Simulation summary

crystal, system, theory, remark, "In 1s binding energy shift without final-state effects, relative to the In average in the defect-free film [eV]", "In 1s binding energy shift without final-state effects, relative to the same atom in the absence of the defect [eV]"
amorphous In-Zn oxide (In:Zn = 2:1), "In atom (bonded to 5 O; 2.51 Å from the defect) at an O vacancy (charge +2; the missing O was bonded to 3 In and 1 Zn; nearest metals Zn at 2.1 Å, In at 2.4 Å, In at 2.5 Å, In at 3.0 Å and Zn at 3.7 Å)", DFT (r2SCAN), "not checked against measurements; a learned potential made the glass; includes a lasting rearrangement of the glass; without the cell's charged background, about 0.2 eV higher per unit of positive charge; with the core hole its sign may differ", 0.02, 0.12